DFT results

crystal  symmetry  functional  remark  result
CaAu12Pb3Bi2 (051)  #44  r²SCAN  -  surface formation energy 0.71 J/m2
skutterudite NdPt4Ge12  -  r²SCAN  4f moments left out  total magnetic moment per atom 0.00 μ_B/atom
BaAu2  #191  r²SCAN  -  ρ_calc 10.36 g cm⁻³; decomposition energy ΔEd (compound minus competing phases) -63 meV per atom; E_coh per atom 3.78 eV atom⁻¹; Fermi-level density of states 0.29 per eV per atom
MgPdZn2  #139  r²SCAN  -  total magnetic moment per atom 0.00 μ_B/atom
ZnTe, doped with 10^16.9 cm⁻³ As, grown at 450 °C with anion share 0.3  -  VASP (PBEsol with hybrid band edges)  in holes, at the solubility limit  log₁₀(doping limit/cm⁻³) 17.67
HgIn2Se4 (mercury indium selenide)  #121  GLLB-SC  -  calculated Eg,dir − Eg (GLLB-SC) 0.00 eV
BaZn2F6  #12  r²SCAN  -  V/N 15.9 A^3/atom
cation-first Ga2In2AsSb3/InAs interface with InAs under −1% strain  -  GGA-PBEsol  -  magnitude of the barrier strain 2.88 %